| compound | space group | theory | bulk modulus K [GPa] |
|---|---|---|---|
| platinum ditelluride | Pa$\bar{3}$ | PBE | 92 |
| LiAg$_{2}$Al | P4/mmm | MACE-MPA-0 (machine-learned potential) | 63 |
| MoReC$_{2}$Te$_{2}$ | P2/m | PBE | 143 |
| MgZnSi2O6 | Cm | rigid-ion Morse (force field) | 144 |
| BaSrZr2O6 | Pmm2 | PBEsol | 155 |
| In$_{2}$PAs | P$\bar{4}$m2 | r²SCAN+D3(BJ) | 66 |
| Mg$_{5}$Cd$_{3}$S$_{8}$ | P$\bar{4}$2m | PET-MAD-S 1.6 (machine-learned potential) | 59 |
| ScBSe3 | I-4m2 | PET-MAD-S 1.6 (machine-learned potential) | 79 |